monoclinic intermetallic Ni4CuAuAl10 (C2, #5) was studied in EAM (force field), where its shear modulus (Hill average) equals 36.64 GPa, its Young's modulus (Hill average) equals 97.69 GPa, its highest zone-centre vibration of the computed cell equals 316.1 cm⁻¹, its energy of mixing from Ni2CuAl5 and Ni2AuAl5 in the P2 structure equals -0.427 meV/atom, its Poisson's ratio (Hill average) equals 0.333 and its longitudinal speed of sound in a polycrystal equals 5.288 km/s. Br4ICl3 (Imm2) was studied in rev-vdW-DF2, where its shear modulus (Hill average) equals 6.33 GPa, its Young's modulus (Hill average) equals 16.20 GPa, its highest zone-centre vibration of the computed cell equals 261.4 cm⁻¹, its energy of mixing from BrCl and BrI in the Cmcm structure equals -14.93 meV/atom and its Poisson's ratio (Hill average) equals 0.279. Within MACE-MPA-0 (machine-learned potential), trigonal CsHNaP (P3m1, #156) is found to have a shear modulus (Hill average) of 10.13 GPa, a Young's modulus (Hill average) of 25.02 GPa, an elastic constant C11 of 41.65 GPa, an elastic constant C12 of 13.74 GPa, an elastic constant C13 of 7.80 GPa and an elastic constant C33 of 16.47 GPa. Within MACE-MPA-0 (machine-learned potential), monoclinic RbNaCuP (rubidium sodium copper phosphide) (P21/m, #11) is found to have a shear modulus (Hill average) of 9.93 GPa, a Young's modulus (Hill average) of 25.26 GPa, a Poisson's ratio (Hill average) of 0.272, a longitudinal speed of sound in a polycrystal of 3.186 km/s, a transverse speed of sound in a polycrystal of 1.783 km/s and an elastic Debye temperature of 197.0 K. Within GGA-PBEsol, In3BAs2Sb2 (Cm) is found to have a shear modulus (Hill average) of 29.16 GPa, a Young's modulus (Hill average) of 74.92 GPa, a Poisson's ratio (Hill average) of 0.284, a Vickers hardness (empirical estimate) of 4.404 GPa, a longitudinal speed of sound in a polycrystal of 4.076 km/s and a transverse speed of sound in a polycrystal of 2.238 km/s. Within MACE-MPA-0 (machine-learned potential), HfTaCrN3 (C2/m) is found to have a shear modulus (Hill average) of 78.80 GPa, a Young's modulus (Hill average) of 210.0 GPa, a highest zone-centre vibration of the computed cell of 563.2 cm⁻¹, a Poisson's ratio (Hill average) of 0.332, a longitudinal speed of sound in a polycrystal of 5.099 km/s and a transverse speed of sound in a polycrystal of 2.556 km/s. cubic Sc6Ga2O (scandium gallium oxide) (Fm-3m, #225) was studied in SevenNet-0 (machine-learned potential), where its shear modulus (Hill average) equals 28.69 GPa, its Young's modulus (Hill average) equals 79.42 GPa, its elastic constant C11 equals 134.6 GPa, its elastic constant C12 equals 104.1 GPa, its elastic constant C44 equals 43.73 GPa and its Poisson's ratio (Hill average) equals 0.384. hexagonal intermetallic YAu2In (P63/mmc, #194) was studied in MACE-MPA-0 (machine-learned potential), where its shear modulus (Hill average) equals 36.69 GPa, its Young's modulus (Hill average) equals 97.06 GPa, its elastic constant C11 equals 146.0 GPa, its elastic constant C12 equals 76.99 GPa, its elastic constant C13 equals 61.75 GPa and its elastic constant C33 equals 132.0 GPa. Na2Li2SrP2 (R-3m) was studied in GGA-PBEsol, where its shear modulus (Hill average) equals 29.58 GPa, its Young's modulus (Hill average) equals 70.12 GPa, its elastic constant C11 equals 87.71 GPa, its elastic constant C12 equals 18.14 GPa and its elastic constant C13 equals 17.58 GPa. Within SevenNet-l3i5 (machine-learned potential), trigonal AgCl6CsTe (P312, #149) is found to have a shear modulus (Hill average) of 2.30 GPa, a Young's modulus (Hill average) of 6.35 GPa, an elastic constant C11 of 16.79 GPa, an elastic constant C12 of 10.89 GPa, an elastic constant C13 of 5.74 GPa and an elastic constant C33 of 8.22 GPa. Within r²SCAN, chalcopyrite BCuSe2 is found to have a shear modulus (Hill average) of 54.38 GPa, a Young's modulus (Hill average) of 137.6 GPa, an elastic constant C11 of 151.1 GPa, an elastic constant C12 of 69.30 GPa, an elastic constant C13 of 75.08 GPa and an elastic constant C33 of 139.6 GPa. Within PET-OMAD-S (machine-learned potential), monoclinic MgPbSnTe4Zn (P2/m, #10) is found to have a shear modulus (Hill average) of 20.84 GPa, a Young's modulus (Hill average) of 54.36 GPa, a highest zone-centre vibration of the computed cell of 192.6 cm⁻¹, a Poisson's ratio (Hill average) of 0.304, a longitudinal speed of sound in a polycrystal of 3.285 km/s and a transverse speed of sound in a polycrystal of 1.743 km/s. Within PET-MAD-S 1.6 (machine-learned potential), Mg2ZrRh (P4mm) (remark: doubtful: it relaxed to a cell whose proportions differ from the given one's by over 8%) is found to have a shear modulus (Hill average) of 31.62 GPa, a Young's modulus (Hill average) of 81.61 GPa, an elastic constant C11 of 104.9 GPa, an elastic constant C12 of 60.70 GPa, an elastic constant C13 of 52.46 GPa and an elastic constant C33 of 67.23 GPa. Within HSE, tetragonal BaI2MgS2Sr (I4mm, #107) is found to have a shear modulus (Hill average) of 17.93 GPa, a Young's modulus (Hill average) of 45.63 GPa, an energy of mixing from Ba2MgS2I2 and Sr2MgS2I2 in the I4/mmm structure of 0.765 meV/atom, a Poisson's ratio (Hill average) of 0.273, a longitudinal speed of sound in a polycrystal of 3.625 km/s and a transverse speed of sound in a polycrystal of 2.026 km/s. Within SevenNet-l3i5 (machine-learned potential), tetragonal intermetallic MoRh2Cu (I4/mmm, #139) is found to have a shear modulus (Hill average) of 51.35 GPa, a Young's modulus (Hill average) of 142.1 GPa, an elastic constant C11 of 224.1 GPa, an elastic constant C12 of 171.9 GPa, an elastic constant C13 of 200.1 GPa and an elastic constant C33 of 275.0 GPa. orthorhombic intermetallic La3YBi4 (Cmmm, #65) was studied in PET-OMat-S (machine-learned potential), where its shear modulus (Hill average) equals 22.85 GPa, its Young's modulus (Hill average) equals 59.06 GPa, its highest zone-centre vibration of the computed cell equals 137.9 cm⁻¹, its Poisson's ratio (Hill average) equals 0.292, its longitudinal speed of sound in a polycrystal equals 3.158 km/s and its transverse speed of sound in a polycrystal equals 1.711 km/s.